TaWAl6 intermetallic in P4/mmm
functional: r²SCAN
lowest zone-center optical phonon frequency (negative if imaginary): 108.4 cm⁻¹

VW3 intermetallic in Cmmm
functional: r²SCAN
lowest zone-center optical phonon frequency (negative if imaginary): 99.33 cm⁻¹